DFT results

Q: What does LAK on r2SCAN geometries give for an O atom (bonded to 1 In and 2 Ga; 3.79 Å from the defect) at an O vacancy holding two H (charge 0; as two H on metals; the missing O was bonded to 1 In and 3 Zn; nearest metals Zn at 1.9 Å, In at 2.0 Å, Zn at 2.1 Å, Zn at 2.9 Å and Zn at 3.1 Å) in amorphous InGaZnO4 of low density (4.75 g/cm³) (remark: such values missed their lab check; a learned potential made the glass)?
A: The ¹⁷O quadrupole coupling C_Q (eQV_zz/h) is 4.56 MHz.